| Compound | Symmetry | Functional | Formation energy from the elements [eV per atom] |
|---|---|---|---|
| C₄H₁₀O | #1 | r2SCAN+rVV10 | -0.31 |